Crystal & Symmetry & System & Method & Remark & Result \\
\hline
TaW3N4 & C2 & neutral N vacancy (next to 1 Ta and 5 W), 24-atom cell & LAK & - & DOS within ~0.4 eV of E$_F$ 0.324 states/eV per atom \\
Ga$_2$NP & P3m1 & Si on the Ga site (next to 1 N), x_Si = 5.56% & PBEsol & - & DOS within ~0.4 eV of E$_F$ 0.059 states/eV per atom \\
HfTiN & Pmn2$_1$ & neutral Ti-on-Hf antisite, 24-atom simulation cell & PBEsol & - & DOS within ~0.4 eV of E$_F$ 0.511 states/eV per atom \\
TiTaWN$_3$ & P3m1 & C on the N site (next to 3 Ta and 3 W), substitution level 1/12 & SCAN & - & DOS within ~0.4 eV of E$_F$ 0.288 states/eV per atom \\
LuScFe$_4$O$_8$ & C2/m & - & PBEsol & not the ground state & DOS within ~0.4 eV of E$_F$ 0.505 states/eV per atom; degree of spin polarisation around E$_F$ -56.15 %; maximum site-projected spin moment 3.503 μ_B \\
SnGe2 & P3m1 & neutral F interstitial, 24-atom cell & r2SCAN & - & DOS within ~0.4 eV of E$_F$ 0.128 states/eV per atom \\
IrAgSi$_2$ & Pmn2$_1$ & Co on the Ir site, x_Co = 25% & PBEsol & - & DOS within ~0.4 eV of E$_F$ 0.371 states/eV per atom \\
W$_3$GeSi$_5$ & Cm & neutral C at an interstitial site, 27-atom simulation cell & LDA & - & DOS within ~0.4 eV of E$_F$ 0.242 states/eV per atom \\
In (indium) & Im$\bar{3}$m & - & LDA & - & DOS within ~0.4 eV of E$_F$ 0.481 states/eV per atom \\
Al2Cu & P-3m1 & Pd substituting for Cu, 1 in 9 & TPSS & doubtful & DOS within ~0.4 eV of E$_F$ 0.250 states/eV per atom \\
Au$_5$CuSn$_6$ & P$\bar{3}$m1 & Zn on the Au site (site 2 of 3), x_Zn = 20% & PBEsol & - & DOS within ~0.4 eV of E$_F$ 0.356 states/eV per atom \\
TlGaSeTe & - & As on the Te site in a sheet, x_As = 25% & PBEsol & - & DOS within ~0.4 eV of E$_F$ 0.148 states/eV per atom \\
L10 PdPt & P4/mmm & neutral Pd vacancy, 32-atom cell & r2SCAN+D3(BJ)-ATM & - & DOS within ~0.4 eV of E$_F$ 1.388 states/eV per atom \\
Si$_2$CGe & Cm & Bi on the Ge site (site 3 of 4), substitution level 1/8 & r2SCAN & - & DOS within ~0.4 eV of E$_F$ 0.131 states/eV per atom \\
RuB$_2$ (ruthenium diboride) & Pmmn & neutral O at an interstitial site, 24-atom simulation cell & AM05 & - & DOS within ~0.4 eV of E$_F$ 0.260 states/eV per atom \\
AuAg9In2 & P4/mmm & Pt substituting for Ag (site 3 of 4), 5.56% Pt & r2SCAN+rVV10 & doubtful & DOS within ~0.4 eV of E$_F$ 0.262 states/eV per atom \\
Th$_4$AsP$_3$Te$_4$ & I$\bar{4}$2m & - & PBEsol & doubtful & DOS within ~0.4 eV of E$_F$ 0.275 states/eV per atom \\
TiTe$_2$ (titanium ditelluride) & Fd$\bar{3}$m & - & PBE & - & DOS within ~0.4 eV of E$_F$ 0.485 states/eV per atom \\
Ta$_3$Nb$_2$VN$_6$ & P31m & - & PBE & - & DOS within ~0.4 eV of E$_F$ 0.165 states/eV per atom; energy of mixing ΔE$_{mix}$ (reference states: TaNbN$_2$ and TaVN$_2$, both in space group P31m) -5.401 meV per atom \\
HfZrN$_2$ & P$\bar{3}$m1 & Ta on the Hf site (site 1 of 2), x_Ta = 16.7% & LDA & - & DOS within ~0.4 eV of E$_F$ 0.330 states/eV per atom \\
HfTiW2O8 & P1 & - & PBEsol & - & DOS within ~0.4 eV of E$_F$ 0.419 states/eV per atom; energy of mixing ΔE$_{mix}$ (reference states: HfWO$_4$ and TiWO$_4$, both in space group Pc) 2.864 meV per atom \\
HfTe$_2$ (hafnium ditelluride) & P$\bar{3}$m1 & neutral vacant Hf site, 27-atom simulation cell & PBE & - & DOS within ~0.4 eV of E$_F$ 0.377 states/eV per atom \\
LaIrSi$_3$ & I4mm & Al on the Si site (5-fold site), x_Al = 16.7% & PBEsol & - & DOS within ~0.4 eV of E$_F$ 0.320 states/eV per atom \\
A15 Zr$_3$Au & - & Ni on the Au site, substitution level 1/8 & PBEsol & - & DOS within ~0.4 eV of E$_F$ 1.001 states/eV per atom \\
LiSb & P4/mmm & neutral Sb interstitial, 32-atom simulation cell & rSCAN & - & DOS within ~0.4 eV of E$_F$ 0.309 states/eV per atom \\
V$_2$S$_2$SeTe & P3m1 & In on the vanadium site (next to 3 Se and 3 Te), x_In = 8.33% & r2SCAN & - & DOS within ~0.4 eV of E$_F$ 0.393 states/eV per atom; degree of spin polarisation around E$_F$ 13.10 %; net spin magnetic moment per cell 12.44 μ_B; maximum site-projected spin moment 1.574 μ_B \\
InCu$_3$O$_2$ & R$\bar{3}$m & - & PBEsol & - & DOS within ~0.4 eV of E$_F$ 0.113 states/eV per atom \\
Sn$_4$Si$_4$C$_5$Ge$_3$ & Pm & neutral Ge-on-Si antisite (site 2 of 4), 32-atom simulation cell & r2SCAN & - & DOS within ~0.4 eV of E$_F$ 0.116 states/eV per atom \\
AgInSSe & R3m & - & PBE & doubtful & DOS within ~0.4 eV of E$_F$ 0.199 states/eV per atom \\
AgCu$_3$As$_4$S$_4$ & Pm & neutral vacant S site (site 2 of 4), 24-atom simulation cell & PBE & - & DOS within ~0.4 eV of E$_F$ 0.084 states/eV per atom \\
HfZr$_2$TiN$_4$ & P2/m & S on the N site (next to 2 Hf, 1 Ti and 3 Zr), x_S = 6.25% & PBEsol & - & DOS within ~0.4 eV of E$_F$ 0.370 states/eV per atom \\
Si3C2Ge & I-4m2 & - & PBEsol+D3(BJ) & - & DOS within ~0.4 eV of E$_F$ 0.177 states/eV per atom \\